compound	symmetry	theory	remark	result
cubic IrMnRuSn	#216	r2SCAN	-	perceptual lightness L* 73; a* 0.00; CIELAB b* -2; C*<sub>ab</sub> 2
triclinic AgF<sub>5</sub>Zn	#2	r2SCAN	-	elastic constant C<sub>45</sub> -7.9 GPa; elastic constant C<sub>46</sub> 4.3 GPa; elastic constant C<sub>56</sub> -18.7 GPa
orthorhombic CuPd<sub>6</sub>Zn<sub>2</sub>	#69	r2SCAN	-	elastic constant C<sub>11</sub> 234 GPa; elastic constant C<sub>12</sub> 160 GPa; elastic constant C<sub>13</sub> 112 GPa; elastic constant C<sub>22</sub> 192 GPa; elastic constant C<sub>23</sub> 162 GPa; elastic constant C<sub>33</sub> 235 GPa
monoclinic F<sub>6</sub>LiNp	#12	r2SCAN+U	-	average Bader volume per Li atom 3.0 Å^3; average Bader volume per Np atom 15.3 Å^3; average Bader volume per F atom 16.4 Å^3
tetragonal Br<sub>5</sub>Fr<sub>2</sub>Mn	#107	r2SCAN+U+rVV10 shifted to the HSE06 gap	-	calculated E<sub>onset</sub> − E<sub>g</sub> 0.36 eV; threshold energy for direct absorption of 10 per micrometer 1.62 eV; α<sub>dir</sub>(589 nm) 19 per μm; maximum theoretical PV efficiency for a 0.5-micrometer-thick absorber (direct absorption only) 20.7 %
ZrIn2Al	I4/mmm	r2SCAN	-	incompressibility 93 GPa
Ti5Si2Te	I4/mcm	r2SCAN	-	Si–Si nearest-neighbor distance 2.45 Å; nearest-neighbour Ti–Si distance 2.57 Å; nearest-neighbour Ti–Te distance 2.78 Å
tetragonal BaSn<sub>2</sub>Zn<sub>2</sub>	#139	r2SCAN	-	volume-normalized absorption cross section of a small nanosphere in water (400–700 nm) 12 μm²/μm³; volume-normalized absorption cross section of a small nanosphere in water (700–1350 nm) 4.5 μm²/μm³
tetragonal In<sub>2</sub>Se<sub>4</sub>Sr	#97	r2SCAN+rVV10	-	energy above the ground-state hull 43 meV/atom; cohesive energy (E<sub>coh</sub>) 3.74 eV per atom; mass density 5.20 g cm⁻³
monoclinic CoF<sub>11</sub>NaZr<sub>2</sub>	#12	r2SCAN+U	-	magnetic moment 0.00 Bohr magnetons per atom
tetragonal Ca<sub>4</sub>Mg<sub>5</sub>Sc	#123	r2SCAN	metallic, and in good metals electrons carry most of the heat	Pugh ratio (K/G) 1.67; speed of longitudinal sound waves 5.41 km/s; transverse sound velocity 3.12 km/s; Debye velocity 3.46 km/s; Debye temperature (Θ<sub>D</sub>) 334 K; κ<sub>ph</sub>,min 0.68 W/(m K)
MoTe2	P21/m	r2SCAN+rVV10	-	worst-axis resistivity scaling figure of merit ρ<sub>0</sub> × λ 160 ×10⁻¹⁶ Ω m²